crystal	space group	case	theory	remark	result
BaCoGa6	P4/mmm, #123	Zn on the Ga site (Zn(Ga)) (next to 5 Ga), 4.17% Zn doping	DFT-r2SCAN	-	density of states within about 0.4 eV of the Fermi level 0.505 states/eV per atom
BNi2	I4/mcm, #140	-	DFT-PBEsol	-	density of states within about 0.4 eV of the Fermi level 0.652 states/eV per atom
Al2FeHf2Ir2Mn	P-4m2, #115	-	DFT-PBEsol	-	density of states within about 0.4 eV of the Fermi level 0.649 states/eV per atom; spin polarisation near the Fermi level -53.98 %; largest spin moment on one atom 1.007 μB
Fe5Ir7	Cmmm	-	HSEsol	not the ground state	density of states within about 0.4 eV of the Fermi level 0.563 states/eV per atom; spin polarisation near the Fermi level -3.32 %; largest spin moment on one atom 3.509 μB
Pd3Si4Sr2Zn	C222, #21	Cu on the Pd site (Cu(Pd)) (4-fold site), sublattice concentration 1/9	DFT-HSE06	-	density of states within about 0.4 eV of the Fermi level 0.322 states/eV per atom
SbSc2Se	Pnma, #62	Mo on the Sb site (Mo(Sb)), sublattice concentration 1/8	SG4	-	density of states within about 0.4 eV of the Fermi level 0.490 states/eV per atom
La2PdSi3	P6/mmm, #191	neutral Pd vacancy (V(Pd)), calculated in a cell of 24 atoms	HSEsol	-	density of states within about 0.4 eV of the Fermi level 0.383 states/eV per atom
Ga2In3Mg4	C2/m, #12	neutral In on the Mg site (In(Mg)) (next to 1 Ga, 7 In and 4 Mg), calculated in a cell of 36 atoms	DFT-PBEsol	-	density of states within about 0.4 eV of the Fermi level 0.379 states/eV per atom
AlZn7	Fm-3m, #225	neutral Zn vacancy (V(Zn)) (next to 12 Zn), calculated in a cell of 32 atoms	DFT-r2SCAN	-	density of states within about 0.4 eV of the Fermi level 0.283 states/eV per atom
MoTa7	P4/mmm, #123	-	BEEF-vdW	-	density of states within about 0.4 eV of the Fermi level 1.218 states/eV per atom
CaMg5Pt6	Cmmm, #65	-	HSE03	-	density of states within about 0.4 eV of the Fermi level 0.201 states/eV per atom
GaHfRu2Sc2	I4/mmm, #139	-	rev-vdW-DF2	-	density of states within about 0.4 eV of the Fermi level 0.399 states/eV per atom
Al2CaZn2	P4/nmm, #129	-	M06-SX	-	density of states within about 0.4 eV of the Fermi level 0.279 states/eV per atom
Co4PtNi	P6/mmm	neutral Pt vacancy, 36-atom cell	DFT-PBEsol	-	density of states within about 0.4 eV of the Fermi level 1.094 states/eV per atom; spin polarisation near the Fermi level -64.63 %; largest spin moment on one atom 1.882 μB
Ba3SrMg4	P4/mmm	neutral Ba vacancy (14-fold site), 32-atom cell	WC	-	density of states within about 0.4 eV of the Fermi level 0.931 states/eV per atom
BiIr2O6	P-31m, #162	-	DFT-PBEsol	not the ground state	density of states within about 0.4 eV of the Fermi level 0.626 states/eV per atom; spin polarisation near the Fermi level -16.56 %; largest spin moment on one atom 0.480 μB